{"compound": "H_i in low-density a-InGaZnO₄ (ρ = 4.75 g/cm³)", "system": "168-atom sample no. 1", "method": "r²SCAN + transition-state theory", "remark": "a learned potential made the glass; the activation energy is too high, to judge by measurements", "log₁₀ Dq (cm² s⁻¹), q = +1, at 100 °C": -15.8, "log₁₀ Dq (cm² s⁻¹), q = +1, at 200 °C": -12.9, "log₁₀ Dq (cm² s⁻¹), q = +1, at 300 °C": -11.0, "log₁₀ Dq (cm² s⁻¹), q = +1, at 400 °C": -9.7}